First-principles data

PdSnSe$_{4}$ [P2/m, no. 10] was studied in r2SCAN+D3(BJ), where its unit-cell parameter a equals 5.590 Å, its b equals 3.793 Å, its c equals 6.512 Å, its mass density equals 6.509 g/cm^3, its average nearest-neighbor distance equals 2.560 Å and its ∠(a, c) of the conventional cell equals 91.40 deg.

MnAlGe (manganese aluminum germanide) [I4mm, no. 107] was studied in r2SCAN, where its unit-cell parameter a equals 3.094 Å, its c equals 7.992 Å, its mass density equals 6.708 g/cm^3, its average nearest-neighbor distance equals 2.515 Å and its average distance between Ge and its 14 nearest neighbours equals 2.730 Å. Measurements on MnAlGe (tetragonal, P4/nmm) find a density of 5.65 g/cm³.

Cadmium at the zinc position ($\mathrm{Cd_{Zn}}$) in SrCaZnPAs [Cmc2$_{1}$, no. 36] (1 out of 6) was studied in r2SCAN, where its unit-cell parameter a equals 4.242 Å, its b equals 16.67 Å, its c equals 6.890 Å, its doped-site bond distance d$_{avg}$, averaged over the 4 nearest neighbours equals 2.677 Å and its relative variation of the volume per atom equals 1.232 %.

Within PBEsol, cobalt at the iron position ($\mathrm{Co_{Fe}}$) in FePtPdNi$_{5}$ [P4/mmm, no. 123] (1 out of 4) is found to have a unit-cell parameter a of 3.673 Å, a c of 6.937 Å, a doped-site bond distance d$_{avg}$, averaged over the 12 nearest neighbours of 2.485 Å and a relative variation of the volume per atom of -0.189 %.

Se substituting for S (site 5 of 8) in CdHg2Zn5S8 [P3m1] (1 in 24) was studied in r2SCAN, where its unit-cell parameter a equals 3.929 Å, its c equals 26.21 Å, its doped-site bond distance d$_{avg}$, averaged over the 4 nearest neighbours equals 2.466 Å and its relative variation of the volume per atom equals 0.578 %.

Within r2SCAN, Ag substituting for Cu in Cu2ZnSiS4 [Pmn21] (1 in 8) is found to have a unit-cell parameter a of 7.326 Å, a b of 6.472 Å, a c of 6.159 Å, a doped-site bond distance d$_{avg}$, averaged over the 4 nearest neighbours of 2.485 Å and a relative variation of the volume per atom of 1.900 %.

Zirconium at the scandium position ($\mathrm{Zr_{Sc}}$) (next to 6 Cl) in Sc$_{7}$NiCl$_{12}$ [R$\bar{3}$, no. 148] (1 out of 14) was studied in r2SCAN, where its unit-cell parameter a equals 13.28 Å, its c equals 9.035 Å, its doped-site bond distance d$_{avg}$, averaged over the 6 nearest neighbours equals 2.631 Å and its relative variation of the volume per atom equals -0.271 %.

Molybdenum at the iron position ($\mathrm{Mo_{Fe}}$) (site 1 of 4) in Fe$_{13}$Ge$_{3}$ [Pm$\bar{3}$m, no. 221] (1 out of 26) was studied in PBEsol, where its unit-cell parameter a equals 5.641 Å, its doped-site bond distance d$_{avg}$, averaged over the 8 nearest neighbours equals 2.478 Å and its relative variation of the volume per atom equals 0.796 %.

Within r2SCAN, arsenic at the tellurium position ($\mathrm{As_{Te}}$) (site 6 of 7) in CdHg$_{6}$Te$_{7}$ [Cm, no. 8] (1 out of 21) is found to have a unit-cell parameter a of 8.027 Å, a b of 4.631 Å, a c of 26.51 Å, a doped-site bond distance d$_{avg}$, averaged over the 4 nearest neighbours of 2.583 Å and a relative variation of the volume per atom of -1.274 %.

Within rVV10, ordered MoVS$_{1.5}$Te$_{2.5}$ [P3m1, no. 156] is found to have a unit-cell parameter a of 3.463 Å and a c of 26.68 Å.

Within PBEsol, a (010) film of WIrCo2 (about 9 Å thick ({10-10} on the underlying hexagonal axes)) is found to have a unit-cell parameter a of 4.151 Å, a b of 5.288 Å, an average nearest-neighbor distance of 2.477 Å and a thickness d from the bottommost to the topmost atom of 7.261 Å.

Within r2SCAN, iodine at the tellurium position ($\mathrm{I_{Te}}$) in ordered Cd$_{0.5}$Zn$_{0.5}$S$_{0.75}$Te$_{0.25}$ [R3m, no. 160] (1 out of 4) is found to have a unit-cell parameter a of 4.070 Å, a c of 41.49 Å, a doped-site bond distance d$_{avg}$, averaged over the 4 nearest neighbours of 2.983 Å and a relative variation of the volume per atom of 1.313 %.

Within r2SCAN, iridium at the rhodium position ($\mathrm{Ir_{Rh}}$) in KRhTe$_{2}$ [P$\bar{3}$m1, no. 164] (1 out of 9) is found to have a unit-cell parameter a of 4.101 Å, a c of 7.759 Å, a doped-site bond distance d$_{avg}$, averaged over the 6 nearest neighbours of 2.699 Å and a relative variation of the volume per atom of -0.005 %.

Within r2SCAN, phosphorus at the selenium position ($\mathrm{P_{Se}}$) (2-fold site) in Ag$_{2}$TeSe$_{4}$ [Pbam, no. 55] (1 out of 16) (remark: doubtful: the cells may differ in a second way, such as a distortion that only some of them made, so their differences needn't come from the stated change) is found to have a unit-cell parameter a of 6.111 Å, a b of 14.64 Å, a c of 3.925 Å and a relative variation of the volume per atom of 0.010 %.

Ruthenium at the iron position ($\mathrm{Ru_{Fe}}$) in Fe$_{2}$AlGe [P4/mmm, no. 123] (1 out of 16) was studied in r2SCAN (remark: doubtful: the cells may be in different spin or electronic states, so their differences needn't come from the stated change), where its unit-cell parameter a equals 4.055 Å, its c equals 2.900 Å, its doped-site bond distance d$_{avg}$, averaged over the 8 nearest neighbours equals 2.526 Å and its relative variation of the volume per atom equals 4.824 %.

Within r2SCAN, selenium at the antimony position ($\mathrm{Se_{Sb}}$) (site 2 of 2) in B$_{6}$P$_{3}$AsSb$_{2}$ [Cm, no. 8] (1 out of 12) is found to have a unit-cell parameter a of 11.21 Å, a b of 3.387 Å, a c of 9.679 Å, a doped-site bond distance d$_{avg}$, averaged over the 4 nearest neighbours of 2.195 Å and a relative variation of the volume per atom of -0.503 %.